DFT results

Formula, Case, Functional, Remark, Harmonic vibrational frequency [cm⁻¹]
α-cristobalite SiO₂(101) slab bearing 4.9 single silanols (≡Si-OH) per square nanometer of surface, "band of the rock of CH3 bonded to Si (mixed with the motion of the slab's own bonds; the 3rd highest in wavenumber of 3 such; one mode per cell) at the reacting site before the step O-SiMe3* + AlCl3 → O-AlCl2* + SiMe3Cl (earlier: SiMe3(NMe2) binds at O-H and loses NMe2 as HNMe2), simulation cell of 1.6 nm²", rev-vdW-DF2, "such values missed their lab check in r2SCAN+rVV10; less sure, as it couples to atoms that were held", 658